Formula & Space group & System & Theory & Remark & Result \\
\hline
Si(001)-(2×1) slab with the remaining surface sites passivated by hydrogen & - & band of the antisymmetric Si-H stretch of SiH2 bonded to Ge and Si (one mode per cell) at the reacting site after the step Si2H6(g) → Si2H5* + H* (at the two atoms of one dimer (bare Si and bare Ge)), simulation cell of 2.4 nm² & rev-vdW-DF2 & the product may have lower forms & harmonic vibrational frequency 2124 cm^-1 \\
a-SiO$_{2}$ with 4.1 surface OH sites per nm² & - & band of the antisymmetric Hf-Cl stretch of Cl bonded to Hf (mixed with the torsion of OH bonded to Si; one mode per cell) at the reacting site after the step O-H* + HfCl4 → O-HfCl3* + HCl, simulation cell of 1.5 nm² & rev-vdW-DF2 & such values missed their lab check in r2SCAN+rVV10; one small patch, and a learned potential made the glass; the product may have lower forms; less sure, as it couples to atoms that were held & harmonic vibrational frequency 322 cm^-1 \\
monoclinic HfO$_{2}$ & P2$_{1}$/c & Si$_{Hf}$–Si$_{Hf}$, charge 0, C1 symmetry, local vibrational mode: the 2nd highest of 2, mainly a stretch of O-Si & RPBE at r2SCAN's lattice & its lab check passed, but had no case like this; may lie within the host's longitudinal optical band & harmonic frequency 847 cm^-1 \\
otherwise H-covered Ge(110) & - & gain peak (mostly the Ge-H stretch of GeH bonded to three Ge) in the infrared difference spectrum (after less before, reacting groups only, field normal to the surface, 20 cm-1 line width) of the step PH3(g) → PH2* + H* (at two bonded surface atoms (bare Ge and bare Ge)), 1.4 nm² cell & r2SCAN+rVV10 & the product may have lower forms & harmonic vibrational frequency 2047 cm^-1 \\
β-Si$_{3}$N$_{4}$(0001) surface terminated with 6.0 NH$_{2}$ and 6.0 NH per nm² & - & loss peak (mostly the antisymmetric N-H stretch of weakly hydrogen-bonded NH2 bonded to Si) in the infrared difference spectrum (after less before, reacting groups only, field normal to the surface, 20 cm-1 line width) of the step N-H* + SiH3(NiPr2) → N-SiH3* + HNiPr2, simulation cell of 1.5 nm² & r2SCAN+rVV10 & such values missed their lab check in r2SCAN+rVV10; the product may have lower forms & harmonic vibrational frequency 3601 cm^-1 \\
4H-SiC & P63mc & P on Si's site next to interstitial O, 4H polytype, charge +1, C1 symmetry, local vibrational mode: the 3rd highest of 3 found about its light atoms, mostly of atoms other than the defect's O and P, in a phonon gap & HSE06 at r2SCAN's lattice & its lab check passed, but had no case like this; the defect has a further local mode, which wasn't calculated & harmonic frequency 713 cm^-1 \\
alpha-Al2O3 & R-3c & C on Al's site next to interstitial H, charge +2, C1 symmetry, local vibrational mode: the 2nd highest of 6 & r²SCAN & its lab check passed, but had no case like this; may depend on the cell's size and k-points & harmonic frequency 1479 cm^-1; harmonic LVM frequency (defect carbon as ¹³C instead of ¹²C) 1436 cm^-1 \\
wurtzite GaN & P63mc & interstitial H, charge +1, C3v symmetry, local vibrational mode: the highest of 2, mainly a stretch of N-H & r²SCAN & - & harmonic frequency 3568 cm^-1; harmonic vibrational frequency of the deuterated defect (H → D) 2596 cm^-1; harmonic vibrational frequency with one ¹⁴N atom 1.01 Å from the defect's H replaced by ¹⁵N 3561 cm^-1 \\
monoclinic ZrO2 & P21/c & interstitial O next to interstitial O, charge +2, C1 symmetry, local vibrational mode: the highest of 2, mainly a stretch of O-O & r²SCAN & its lab check passed, but had no case like this & harmonic frequency 896 cm^-1; harmonic frequency with ¹⁸O replacing ¹⁶O at both O sites of the defect 871 cm^-1; harmonic wavenumber after ¹⁶O → ¹⁸O isotope substitution at an O site 1.48 Å from the defect O atom 871 cm^-1 \\
anatase (TiO$_{2}$) & - & H$_{i}$–H$_{i}$, charge +2, C2h symmetry, local vibrational mode: the 2nd highest of 4, shared by the defect's H and H & RPBE at r2SCAN's lattice & - & harmonic frequency 3505 cm^-1 \\